[DFT-r2SCAN] BaSr2Si3O9 (P-1): 45 component of the elastic stiffness tensor in Voigt notation = -0.6 GPa, 46 component of the elastic stiffness tensor in Voigt notation = -5.7 GPa, 56 component of the elastic stiffness tensor in Voigt notation = -3.5 GPa
[DFT-r2SCAN] GaW5Ta6 (Immm): closest Ta–W contact distance = 2.76 Å, closest Ta–Ga contact distance = 2.81 Å
[DFT-r2SCAN] In3Pt2PdLa3 (P-62m): hyperbolic spectral bandwidth Δ(ħω) = 0.00 eV, mean ε2 over 800–2500 nm (interband only, no Drude term) = 28
[DFT-r2SCAN] TbS2 (P4/nmm): average net Bader charge per Tb atom = 1.95 e, average net Bader charge per S atom = -0.97 e